DFT results

Within rev-vdW-DF2, a 2-atom Ti cluster on hydroxylated α-Al2O3(0001), with 15.3 bridging OH per nm² (minimum-energy geometry found, adsorbate–surface reaction allowed) (remark: the same calculation in r2SCAN+rVV10 missed its lab check; includes the adatoms' reaction with the surface's H; it reacts with the surface, and a lower structure may well be missing) is found to have a cluster binding energy per atom vs. separated adatoms on the surface (positive = bound) of -1.71 eV.

Nb3 cluster adsorbed on clean AlN(10-10) (lowest-energy isomer identified, without surface reaction) was studied in rev-vdW-DF2 (remark: the same calculation in r2SCAN+rVV10 missed its lab check; the flat form isn't level), where its cluster binding energy per atom vs. separated adatoms on the surface (positive = bound) equals 1.29 eV, its reaction energy for cluster(N) → cluster(N−1) + isolated adatom, all adsorbed equals 2.48 eV and its E_f/atom, referenced to the bulk metal equals 1.88 eV.

a 3-atom In cluster on β-Si3N4(10-10) with 4.5 NH2 and 4.5 NH per nm² (lowest form found, unreacted with the surface) was studied in DFT (PBEsol) (remark: the same calculation in r2SCAN+rVV10 missed its lab check; the flat form isn't level), where its cluster binding energy per atom vs. separated adatoms on the surface (positive = bound) equals 0.77 eV and its mean adsorption energy per atom relative to free atoms (positive = exothermic) equals 1.54 eV.

Within RPBE, Mg cluster with 6 atoms on Al(111) (lowest-energy isomer identified, without surface reaction) (remark: the same calculation in r2SCAN+rVV10 missed its lab check) is found to have a cluster binding energy per atom vs. separated adatoms on the surface (positive = bound) of 0.32 eV, a reaction energy for cluster(N) → cluster(N−1) + isolated adatom, all adsorbed of 0.39 eV, an E_f/atom, referenced to the bulk metal of 0.21 eV, a mean adsorption energy per atom relative to free atoms (positive = exothermic) of 1.12 eV, an E_4 + E_2 − EN (adsorbed clusters, N the total number of atoms) of 0.52 eV and an E_3 + E_3 − EN (adsorbed clusters, N the total number of atoms) of 0.55 eV.

Within HSE06+D3(BJ)//r2SCAN+rVV10, a 6-atom Bi nanocluster on a single-layer 1T-SnS2 nanosheet (lowest-energy isomer identified, without surface reaction) (remark: the same calculation in r2SCAN+rVV10 missed its lab check; the intact adatom is only metastable) is found to have a cluster binding energy per atom vs. separated adatoms on the surface (positive = bound) of 1.59 eV.

SiO2(101)-supported Al_5 (α-cristobalite phase, 2.4 –OSiMe3 and 2.4 –OH per nm² of surface) (lowest-energy isomer identified, without surface reaction) was studied in DFT (PBEsol) (remark: the same calculation in r2SCAN+rVV10 missed its lab check; may include a change of the surface itself; an atom lies within the surface; includes the cost of raising sunken adatoms to the surface; rests on an intact structure that is metastable against reacting with the surface), where its cluster binding energy per atom vs. separated adatoms on the surface (positive = bound) equals 1.28 eV and its reaction energy for cluster(N) → cluster(N−1) + isolated adatom, all adsorbed equals 1.87 eV.

a 6-atom Zn cluster on bare TiC(100) (lowest form found, unreacted with the surface) was studied in r2SCAN+rVV10 (remark: this method missed its lab check; a larger cell may hold a lower, longer shape), where its cluster binding energy per atom vs. separated adatoms on the surface (positive = bound) equals 0.89 eV, its reaction energy for cluster(N) → cluster(N−1) + isolated adatom, all adsorbed equals 0.93 eV, its E_f/atom, referenced to the bulk metal equals 0.37 eV, its mean adsorption energy per atom relative to free atoms (positive = exothermic) equals 1.32 eV, its E_4 + E_2 − EN (adsorbed clusters, N the total number of atoms) equals 0.95 eV and its E_3 + E_3 − EN (adsorbed clusters, N the total number of atoms) equals 0.91 eV.

Within HSE06+D3(BJ)//r2SCAN+rVV10, Sn4 cluster adsorbed on monolayer MoTe2 (lowest-energy isomer identified, without surface reaction) (remark: the same calculation in r2SCAN+rVV10 missed its lab check) is found to have a cluster binding energy per atom vs. separated adatoms on the surface (positive = bound) of 1.28 eV, a mean adsorption energy per atom relative to free atoms (positive = exothermic) of 2.72 eV and an E_2 + E_2 − EN (adsorbed clusters, N the total number of atoms) of 1.90 eV.

Within r2SCAN+rVV10, Ti_4 cluster on the clean m-HfO2(-111) surface (lowest-energy isomer identified, without surface reaction) (remark: this method missed its lab check; rests on an intact structure that is metastable against reacting with the surface) is found to have a cluster binding energy per atom vs. separated adatoms on the surface (positive = bound) of 0.83 eV, a reaction energy for cluster(N) → cluster(N−1) + isolated adatom, all adsorbed of 1.12 eV and an E_2 + E_2 − EN (adsorbed clusters, N the total number of atoms) of 1.67 eV.

Within r2SCAN+rVV10, a 3-atom Co cluster adsorbed on H-passivated Ge(100)-2×1, one H bonded to every dimer atom (minimum-energy geometry found, adsorbate–surface reaction allowed) (remark: this method missed its lab check; an atom lies within the surface; includes the cost of raising sunken adatoms to the surface; it reacts with the surface, and a lower structure may well be missing) is found to have a cluster binding energy per atom vs. separated adatoms on the surface (positive = bound) of 0.75 eV.

a 6-atom Ir cluster on CH3-terminated Si(111), with one CH3 per top-layer Si atom (lowest-energy isomer identified, without surface reaction) was studied in rev-vdW-DF2 (remark: the same calculation in r2SCAN+rVV10 missed its lab check; may include a change of the surface itself; an atom lies within the surface; includes the cost of raising sunken adatoms to the surface; a larger cell may hold a lower, longer shape; rests on an intact structure that is metastable against reacting with the surface), where its cluster binding energy per atom vs. separated adatoms on the surface (positive = bound) equals -1.27 eV.

Within RPBE, Mg cluster with 4 atoms on Co(0001) (lowest-energy isomer identified, without surface reaction) (remark: the same calculation in r2SCAN+rVV10 missed its lab check; a larger cell may hold a lower, longer shape) is found to have a cluster binding energy per atom vs. separated adatoms on the surface (positive = bound) of 0.04 eV, an E_f/atom, referenced to the bulk metal of -0.28 eV, a mean adsorption energy per atom relative to free atoms (positive = exothermic) of 1.61 eV and an E_2 + E_2 − EN (adsorbed clusters, N the total number of atoms) of 0.13 eV.

Within rev-vdW-DF2, Co5 cluster adsorbed on clean GaN(10-10) (lowest-energy isomer identified, without surface reaction) (remark: the same calculation in r2SCAN+rVV10 missed its lab check; the intact adatom is only metastable; its magnetic state differs between methods) is found to have a cluster binding energy per atom vs. separated adatoms on the surface (positive = bound) of 0.99 eV and a reaction energy for cluster(N) → cluster(N−1) + isolated adatom, all adsorbed of 1.46 eV.

a 5-atom Fe cluster on bare MgO(100) (lowest form found, unreacted with the surface) was studied in DFT (PBEsol) (remark: the same calculation in r2SCAN+rVV10 missed its lab check), where its cluster binding energy per atom vs. separated adatoms on the surface (positive = bound) equals 1.78 eV, its E_f/atom, referenced to the bulk metal equals 2.20 eV, its mean adsorption energy per atom relative to free atoms (positive = exothermic) equals 3.45 eV and its E_3 + E_2 − EN (adsorbed clusters, N the total number of atoms) equals 3.36 eV.

Within DFT (PBEsol), a 6-atom Fe cluster on bare wurtzite ZnO(10-10) (lowest form found, unreacted with the surface) (remark: the same calculation in r2SCAN+rVV10 missed its lab check; a larger cell may hold a lower, longer shape; rests on an intact structure that is metastable against reacting with the surface; the flat form isn't level) is found to have a cluster binding energy per atom vs. separated adatoms on the surface (positive = bound) of 1.37 eV, a reaction energy for cluster(N) → cluster(N−1) + isolated adatom, all adsorbed of 1.45 eV, an E_f/atom, referenced to the bulk metal of 1.73 eV, a mean adsorption energy per atom relative to free atoms (positive = exothermic) of 3.93 eV, an E_4 + E_2 − EN (adsorbed clusters, N the total number of atoms) of 2.05 eV and an E_3 + E_3 − EN (adsorbed clusters, N the total number of atoms) of 1.82 eV.

Within DFT (PBEsol), a 3-atom Bi cluster on Pt(111) (lowest form found, unreacted with the surface) (remark: the same calculation in r2SCAN+rVV10 missed its lab check; a larger cell may hold a lower, longer shape) is found to have a cluster binding energy per atom vs. separated adatoms on the surface (positive = bound) of -0.31 eV, a reaction energy for cluster(N) → cluster(N−1) + isolated adatom, all adsorbed of -0.54 eV and a mean adsorption energy per atom relative to free atoms (positive = exothermic) of 4.48 eV.

Within HSE06+D3(BJ)//r2SCAN+rVV10, cluster of 2 Mn atoms on freestanding single-layer MoS2 with one S vacancy per 16 top-layer S sites (lowest-energy isomer identified, without surface reaction) (remark: the same calculation in r2SCAN+rVV10 missed its lab check; each separated part has a vacancy of its own; the flat form isn't level) is found to have a cluster binding energy per atom vs. separated adatoms on the surface (positive = bound) of -0.95 eV and a reaction energy for cluster(N) → cluster(N−1) + isolated adatom, all adsorbed of -1.91 eV.

Within r2SCAN+rVV10, In cluster with 6 atoms on Ag(111) (lowest-energy isomer identified, without surface reaction) (remark: this method missed its lab check; a larger cell may hold a lower, longer shape) is found to have a cluster binding energy per atom vs. separated adatoms on the surface (positive = bound) of 0.37 eV, a reaction energy for cluster(N) → cluster(N−1) + isolated adatom, all adsorbed of 0.58 eV, a mean adsorption energy per atom relative to free atoms (positive = exothermic) of 2.78 eV, an E_4 + E_2 − EN (adsorbed clusters, N the total number of atoms) of 0.91 eV and an E_3 + E_3 − EN (adsorbed clusters, N the total number of atoms) of 0.96 eV.

Within RPBE, a 3-atom Sb cluster on TiN(111), with a full layer of F in the places of the next N (lowest form found, unreacted with the surface) (remark: the same calculation in r2SCAN+rVV10 missed its lab check; rests on an intact structure that is metastable against reacting with the surface; an idealized termination) is found to have a cluster binding energy per atom vs. separated adatoms on the surface (positive = bound) of 1.64 eV and a reaction energy for cluster(N) → cluster(N−1) + isolated adatom, all adsorbed of 2.08 eV.

a 3-atom Nb cluster on Ru(0001), with a quarter layer of O in hcp hollows (2×2) (lowest form found, including any reaction with the surface) was studied in r2SCAN+rVV10 (remark: this method missed its lab check; it reacts with the surface, and a lower structure may well be missing; a larger cell may hold a lower, longer shape; the slab's magnetism may be an artefact), where its cluster binding energy per atom vs. separated adatoms on the surface (positive = bound) equals 1.07 eV, its E_f/atom, referenced to the bulk metal equals -1.57 eV and its mean adsorption energy per atom relative to free atoms (positive = exothermic) equals 8.33 eV.

Within r2SCAN+rVV10, a 3-atom Mg cluster on Mo(110) (lowest form found, unreacted with the surface) (remark: this method missed its lab check) is found to have a cluster binding energy per atom vs. separated adatoms on the surface (positive = bound) of 0.07 eV, a reaction energy for cluster(N) → cluster(N−1) + isolated adatom, all adsorbed of 0.14 eV, an E_f/atom, referenced to the bulk metal of -0.57 eV and a mean adsorption energy per atom relative to free atoms (positive = exothermic) of 2.39 eV.

Within rev-vdW-DF2, Ir_3 cluster on the clean m-WO3(001) surface (lowest-energy isomer identified, without surface reaction) (remark: the same calculation in r2SCAN+rVV10 missed its lab check; an atom lies within the surface) is found to have a cluster binding energy per atom vs. separated adatoms on the surface (positive = bound) of 0.71 eV and a reaction energy for cluster(N) → cluster(N−1) + isolated adatom, all adsorbed of 1.44 eV.

Within r2SCAN+rVV10, a 4-atom Sn cluster on bare NiAl(110) (lowest form found, unreacted with the surface) (remark: this method missed its lab check) is found to have a cluster binding energy per atom vs. separated adatoms on the surface (positive = bound) of 0.22 eV, a reaction energy for cluster(N) → cluster(N−1) + isolated adatom, all adsorbed of 0.40 eV, a mean adsorption energy per atom relative to free atoms (positive = exothermic) of 4.09 eV and an E_2 + E_2 − EN (adsorbed clusters, N the total number of atoms) of 0.42 eV.

Within DFT (PBEsol), Pd6 cluster adsorbed on clean RuO2(110) (lowest-energy isomer identified, without surface reaction) (remark: the same calculation in r2SCAN+rVV10 missed its lab check; the slab's magnetism may be an artefact) is found to have a cluster binding energy per atom vs. separated adatoms on the surface (positive = bound) of 0.90 eV, a reaction energy for cluster(N) → cluster(N−1) + isolated adatom, all adsorbed of 0.67 eV, an E_f/atom, referenced to the bulk metal of 1.04 eV, a mean adsorption energy per atom relative to free atoms (positive = exothermic) of 3.41 eV, an E_4 + E_2 − EN (adsorbed clusters, N the total number of atoms) of 1.42 eV and an E_3 + E_3 − EN (adsorbed clusters, N the total number of atoms) of 1.90 eV.